DFT results

AgMg$_{2}$AlTe$_{4}$ (I-42m), silver-on-magnesium antisite defect
functional: HSE
transition level above valence band (+1/0): 0.00 eV
transition level below conduction band (+1/0): 2.67 eV
transition level above valence band (0/-1): 0.45 eV
transition level below conduction band (0/-1): 2.22 eV

RbCu$_{2}$VS$_{4}$ (Ama2), fluorine dopant on a sulfur site, Wyckoff 4b, (x, y, z) = (0.25, 0.3, 0.51)
functional: r2SCAN with HSE06 band edges
remark: further charges may be stable
transition level above valence band (+1/0): 0.97 eV
transition level below conduction band (+1/0): 1.18 eV